| Crystal | System | Theory | Remark | Result |
|---|---|---|---|---|
| amorphous Ga-Zn mixed oxide with a molar Ga-to-Zn ratio of 2:1 | O atom (bonded to 1 Ga and 2 Zn; 3.73 Å from the defect) at an O vacancy holding two H (charge +2; as one H on metal and a hydroxyl; the missing O was bonded to 3 Ga; nearest metals Ga at 1.6 Å, Ga at 2.0 Å, Ga at 2.7 Å, Ga at 3.4 Å and Ga at 3.4 Å) | LAK on r2SCAN geometries | such values missed their lab check; a learned potential made the glass; includes a lasting rearrangement of the glass | ¹⁷O NMR quadrupolar coupling parameter C_Q 4.71 MHz |
| amorphous In-Ga-Zn oxide (In:Ga:Zn = 3:1:2) | O atom (bonded to 3 In and 1 Zn at 1.99 to 2.31 Å), defect-free, quenched sample 1 | r2SCAN meta-GGA | such values missed their lab check; a learned potential made the glass | ¹⁷O NMR quadrupolar coupling parameter C_Q -1.43 MHz; η_Q 0.73 |